Computed values

1. BaCuScTe2Se (Cmcm, orthorhombic), Mg-for-Sc substitution (MgSc), in the growth that favours it most: r2SCAN+rVV10 with HSE06 band edges formation energy with Fermi level in mid gap 0.28 eV
2. orthorhombic silicon diselenide, missing Se atom (VSe), in the growth that favours it most: r2SCAN+rVV10 with HSE06 band edges formation energy with Fermi level in mid gap 1.37 eV